According to HISS, a Si vacancy with 2 N in place of 2 C beside it near the interface of nitrided SiO2 on the polar faces of 4H-SiC (3.2 Å into 4H-SiC from interface 1, Si face (0001) of 4H-SiC against nitrided SiO2) (remark: one site in one model; the defect moves or rebonds away from this site; its rebonding leaves an atom further out short of a bond; a broken-symmetry spin state; not checked against measurements) has a passivation reaction energy (negative if exothermic) exchanging atoms with N2 molecules and graphite (Fermi level at mid-gap of 4H-SiC) of -5.94 eV.